First-principles data

CsLaHgS<sub>3</sub> (space group Cmcm) by r2SCAN+rVV10 -> volume 30.2 Å³/atom
C<sub>12</sub>H<sub>13</sub>N<sub>5</sub>O<sub>5</sub> (space group P2<sub>1</sub>) by r2SCAN+rVV10 -> volume 8.9 Å³/atom
Pd<sub>6</sub>AuAs (space group C2/m) by r²SCAN -> volume 15.4 Å³/atom
Cs<sub>2</sub>NaNbOF<sub>5</sub> (space group I4mm) by r²SCAN -> volume 17.5 Å³/atom
ScHf<sub>2</sub>Ni<sub>4</sub>Ge<sub>2</sub>Si<sub>2</sub> (space group Immm) by r²SCAN -> volume 14.3 Å³/atom
PbCuInCl<sub>6</sub> (space group P-31c) by r2SCAN+rVV10 -> volume 25.2 Å³/atom
Sc<sub>4</sub>ZrIn<sub>2</sub> (space group P-1) by r²SCAN -> volume 23.4 Å³/atom
La6PtAu5 (space group Immm) by r²SCAN -> volume 26.4 Å³/atom
Pt<sub>4</sub>Sn (space group I4/m) by r²SCAN -> volume 16.2 Å³/atom
Ce5CmN6 (space group C2/m) by r²SCAN -> volume 16.3 Å³/atom
Hf<sub>2</sub>Cd (space group I4/mmm) by r²SCAN -> volume 21.6 Å³/atom
Ba<sub>2</sub>AgAl<sub>4</sub>Si<sub>3</sub> (space group P-4m2) by r²SCAN -> volume 22.1 Å³/atom